Simulation summary

Crystal  System  Method  Remark  Peak cross-section of the O K-edge absorption (1st of 2 peaks) [Mb]  Peak cross-section of the O K-edge absorption (2nd of 2 peaks) [Mb]
amorphous InGaZnO4 with a low mass density of 5.53 g cm⁻³  O atom (neighbours Ga at 1.88 Å (which has 4 O), Zn at 1.96 Å (4 O), In at 2.40 Å (6 O), In at 2.41 Å (6 O)), defect-free quenched configuration #3, spectral broadening 1 eV, measured ZnO peak used as the energy calibration standard  r²SCAN with a full core hole  not checked against measurements; a learned potential made the glass  1.04  0.82